| Compound | Symmetry | Functional | Cell volume per atom [Å3/atom] |
|---|---|---|---|
| W₂GaC | R3m | HSE06 hybrid DFT | 13.1 |